Task: estimate the r2SCAN+rVV10 result for a bilayer of HfSSe (Se-Hf-S from the bottom) on HfSSe (S-Hf-Se from the bottom) sliding from AbC AcB to AbC BaC stacking (sites lettered from the bottom, anions in capitals) (remark: not checked against measurements).
Answer: Frenkel-Kontorova shear soliton energy 0.688 eV/nm, EDW (tensile wall, FK model) 1.079 eV/nm and tensile domain wall width (Frenkel-Kontorova model) 7.39 nm

Task: estimate the optB86b-vdW result for an Se/Se-interfaced GaSe-type In2SSe bilayer, atomic planes S-In-In-Se-Se-In-In-S from the bottom, sliding AbbA BccB to AbbA CaaC (stacking order: bottom → top, anions: uppercase) (remark: not checked against measurements; sensitive to the choice of valence shells).
Answer: Frenkel-Kontorova shear soliton energy 0.617 eV/nm, EDW (tensile wall, FK model) 1.028 eV/nm and tensile domain wall width (Frenkel-Kontorova model) 5.86 nm